HSE06 hybrid DFT run on monoclinic YAgGa (C2/m) finished: K_0 = 79 GPa
r2SCAN meta-GGA run on tetragonal W2CoPt2Ni (P4mm) finished: K_0 = 260 GPa
vdW-DF-C09 run on trigonal CsGeBiI6 (P312) (remark: doubtful: it relaxed to a cell whose proportions differ from the given one's by over 8%) finished: K_0 = 13 GPa
r2SCAN meta-GGA run on Ca2Pt2Ga (Immm) finished: K_0 = 88 GPa
DFT (PBEsol) run on orthorhombic Mn3Co2PtNi2 (Fmm2) (remark: doubtful) finished: K_0 = 197 GPa
SevenNet-l3i5+D3(BJ) (machine-learned potential) run on monoclinic Cd4GeSiO8 (P2/m) finished: K_0 = 173 GPa
EAM (force field) run on monoclinic Ta7Mo (C2/m) finished: K_0 = 200 GPa
PET-OMat-S (machine-learned potential) run on trigonal Nb3MoAl2C2 (P3m1) finished: K_0 = 167 GPa